Bi/Ru(0001) (single adatom, B step, triangular microfacet) by transition-state theory on PBEsol (remark: the same calculation in r2SCAN+rVV10 missed its lab check on barriers) => rate constant k(25 °C) per path for descent of the step by hopping 3.7 s⁻¹, rate constant k(100 °C) per path for descent of the step by hopping 740 s⁻¹, rate constant k(250 °C) per path for descent of the step by hopping 310000 s⁻¹, rate constant k(400 °C) per path for descent of the step by hopping 8.8e+06 s⁻¹
rearranged form of hydroxylated tetragonal SrTiO3(001), SrO-ended, with OH that bridge two Sr and lattice OH, after adsorbing 3.3 HCl per nm², reaction HCl(g) → HCl(surface, split or whole), 1.21 nm² cell by RPA@PBEsol//r²SCAN+rVV10 (remark: not checked against measurements; a rebuilt layer, which a real surface needn't reach) => mean differential reaction energy over the range from zero to this coverage -1.78 eV